Simulation summary

Ta₃VO₈ (space group #10) was studied in PBE, where its minimum first-shell distance around Ta equals 1.910 Å and its longest Ta–X distance (X = first-shell neighbor) equals 2.135 Å.
Within r2SCAN, TiNb₂TaO₈ (space group #6) is found to have a minimum first-shell distance around Ta of 1.993 Å and a longest Ta–X distance (X = first-shell neighbor) of 2.023 Å.
Ta3V (space group P2/m) was studied in PBEsol, where its minimum first-shell distance around Ta equals 2.746 Å and its longest Ta–X distance (X = first-shell neighbor) equals 3.324 Å.
Within PBEsol, ordered AlTa₀.₅Nb₀.₅O₄ (space group #8) is found to have a minimum first-shell distance around Ta of 1.809 Å and a longest Ta–X distance (X = first-shell neighbor) of 2.264 Å.
ordered Ta₀.₂₅Nb₀.₇₅N (space group #6) (uniaxial strain ∥ [010]: +1%) was studied in PBE (remark: doubtful: the cell may not be fully relaxed), where its minimum first-shell distance around Ta equals 2.099 Å and its longest Ta–X distance (X = first-shell neighbor) equals 2.130 Å.
Within PBE, K6TaNbO16 (space group C2) is found to have a minimum first-shell distance around Ta of 2.024 Å and a longest Ta–X distance (X = first-shell neighbor) of 2.075 Å.
ordered Ta₀.₅Nb₀.₅N (space group #5) was studied in PBE, where its minimum first-shell distance around Ta equals 2.045 Å and its longest Ta–X distance (X = first-shell neighbor) equals 2.174 Å.
TaVMoO₈ (space group #8) was studied in PBEsol, where its minimum first-shell distance around Ta equals 1.862 Å and its longest Ta–X distance (X = first-shell neighbor) equals 2.088 Å.